Simulation summary

1. RuO2 (P42/mnm), C migration by the interstitial mechanism, at the highest saddle for diffusion along [001], C next to 2 O: r2SCAN (remark: run without spin, though r2SCAN would give the crystal moments) shortest carbon-oxygen distance 1.29 Å, separation of the carbon atom from the closest ideal C-neighboring oxygen lattice site 1.48 Å